DFT results

Formula  Symmetry  Theory  Remark  E_f [eV per atom]
tantalum vanadium rhenium silicide (Ta4VRe6Si)  Amm2, orthorhombic  r²SCAN  -  -0.39
ScInGaCrO6  R3, rhombohedral  PBEsol  -  -2.24
titanium bismuth antimonide (Ti4Bi3Sb)  R3, rhombohedral  PET-MAD-S 1.6 (machine-learned potential)  -  -0.27
Fe2ZnAl intermetallic  I-4m2, tetragonal  r²SCAN  -  -0.09
Mo2Co3Rh3 intermetallic  Pm, monoclinic  r²SCAN  doubtful: it includes the strain energy of another functional's geometry  -0.07
In3Ga3PSb5  Cm, monoclinic  PBEsol  -  -0.11
molybdenum cobalt nickel silicide (Mo2CoNi2Si4)  Imm2, orthorhombic  optB88-vdW  doubtful: it includes the strain energy of another functional's geometry  -0.09
Pt3CuNiAl3  I4mm  PBEsol  -  -0.49
SrAgAuSnS4  C2, monoclinic  AM05  -  -0.69
barium iron ruthenium oxide (Ba3FeRuO8)  R3m, rhombohedral  r²SCAN  -  -2.15
Ti3WIr2 intermetallic  P4/mmm, tetragonal  PET-OMat-S (machine-learned potential)  -  -0.63
tin sulfide (Sn4S5)  I4/m, tetragonal  PBEsol  -  -0.43
palladium tin selenide (PdSnSe4)  P21/c, monoclinic  PBEsol  -  -0.23
titanium tantalum niobium carbide (Ti2TaNbC3)  R3m, rhombohedral  r²SCAN  -  -0.83
HgIn2PbICl3  Cm, monoclinic  PBEsol  -  -0.76
zirconium niobium tantalum germanide (ZrNb4TaGe4)  P4/m, tetragonal  SevenNet-l3i5 (machine-learned potential)  -  -0.50
Y2RhZn6  P-3m1  PBEsol  -  -0.41
AlGaSbAs  Cmmm, orthorhombic  r²SCAN  -  -0.28
MgScCu2Ga2 intermetallic  P-3m1, trigonal  HSE06  doubtful: it includes the strain energy of another functional's geometry  -0.39
IrPd2Sn4 intermetallic  R-3m, rhombohedral  PET-OMat-S (machine-learned potential)  -  -0.36
magnesium manganese tin bromide (Mg3Mn2SnBr18)  P-1, triclinic  MACE-MPA-0 (machine-learned potential)  -  -0.99
CaPd2NiGa4 intermetallic  R-3m, rhombohedral  r²SCAN  -  -0.55
rubidium silver selenide (RbAg3Se2)  C2/m, monoclinic  PBEsol  -  -0.41
Hf2Pt3Pd  P4mm  r²SCAN  -  -1.06